compound & system & theory & remark & energy relative to the polar Pca21 film [meV per formula unit] \\
\hline
antipolar o-ZrO2 (Pbca) with 3.12% anion-site N doping compensated by V_O on 1.56% of O sites & coherent with the polar phase's (111) plane at 0% biaxial strain, in its own energetically preferred orientation, Zr32O61N2 simulation cell & r2SCAN+rVV10 & not checked against measurements & -10.4 \\